{"compound": "4H-SiC", "system": "Te_C center, 4H polytype, quasi-cubic (k) C site, neutral", "method": "DFT-PBEsol", "remark": "from a small supercell, whose images affect the defect strongly", "distance between Te and its 2 nearest Si neighbours [Å]": 2.36, "k_stretch(Te–Si) for the 2 nearest Si atoms [eV/Å²]": 13.9, "distance between Te and its 3rd closest Si neighbor [Å]": 2.37, "Te–Si bond-stretching force constant k (3rd closest Si atom) [eV/Å²]": 13.0, "d(Te–Si) for the 4th nearest Si atom [Å]": 2.47, "Te–Si stretching force constant for the 4th nearest Si atom [eV/Å²]": 7.9}